First-principles data

With PBEsol ΔSCF on r²SCAN+rVV10 geometries, we obtain for a surface O atom (bonded to H and Si, and to Ge of the adsorbate; donating an H bond to O; 0.3 Å below the adsorbate-free surface's top heavy atom) beside intact adsorbed GeH2 on α-cristobalite SiO2(101) with 4.9 single silanols per nm² (coverage 0.61 per nm²) (remark: its lab check passed, but had no case like this; at best metastable, as a reacted form is lower) a binding energy Eb of the oxygen 1s level with respect to the vacuum level of the surface without adsorbates (calibrated to one measured line) of 539.31 eV and an O 1s binding energy shift relative to the substrate peak of 1.37 eV.
Calculations on a surface O atom (bonded to H and 2 Al, and to Al of the adsorbate; donating 2 H bonds to O; 0.1 Å above the adsorbate-free surface's top heavy atom) beside the adsorbed product of the step O-AlMe2* + O3 → O-AlMe(CH2-OOOH)* (earlier: AlMe3 monomer binds at O-H and loses Me as CH4) on hydroxylated α-Al2O3 (0001) facet with bridge-bonded OH at a surface concentration of 15.3/nm² (0.73 nm⁻² coverage) with r²SCAN ΔSCF on r²SCAN+rVV10 geometries (remark: its lab check passed, but had no case like this; the product may have lower forms) yield a binding energy Eb of the oxygen 1s level with respect to the vacuum level of the surface without adsorbates (calibrated to one measured line) of 535.94 eV, an O 1s binding energy shift relative to the substrate peak of 1.70 eV, an initial-state contribution to the O 1s core-level shift relative to the substrate peak of 1.21 eV and an O 1s core-level shift from the substrate line (final-state part only) of 0.49 eV.
With HSE06 ΔSCF on r²SCAN+rVV10 geometries, we obtain for a surface O atom (bonded to 3 Hf, and to Al of the adsorbate; 1.3 Å below the adsorbate-free surface's top heavy atom) beside intact adsorbed AlMe3 on hydroxylated monoclinic HfO2(-111), with 2.3 terminal OH and 2.3 bridging OH per nm² (coverage 0.76 per nm²) (remark: its lab check passed, but had no case like this) a binding energy Eb of the oxygen 1s level with respect to the vacuum level of the surface without adsorbates (calibrated to one measured line) of 535.24 eV and an O 1s binding energy shift relative to the substrate peak of 0.05 eV.